First-principles data

formula & system & functional & remark & work function with the adsorbate [eV] \\
\hline
clean Cu(111) & adsorbed product of the step AlCl3 → AlCl2* + Cl*, coverage 1.14 per nm² & r2SCAN on r2SCAN+rVV10 geometries & the product may have lower forms & 5.45 \\
clean Al(111) & adsorbed product of the step CoCp2 → Co(C5H5)* + C5H5*, coverage 0.91 per nm² & r2SCAN on r2SCAN+rVV10 geometries & the product may have lower forms & 3.77 \\
(2×2) phase of fcc-site O on Ir(111) at 1/4 ML coverage & intact adsorbed EtCOOH, coverage 0.98 per nm² & r2SCAN on r2SCAN+rVV10 geometries & at best metastable, as a reacted form is lower & 4.73 \\
bare TiN (100) substrate & adsorbed product of the step InMe3 → InMe2* + Me*, coverage 0.86 per nm² & r2SCAN on r2SCAN+rVV10 geometries & the product may have lower forms & 3.57 \\
bare Pd(111) & intact adsorbed MeOH, coverage 0.95 per nm² & r2SCAN on r2SCAN+rVV10 geometries & - & 4.62 \\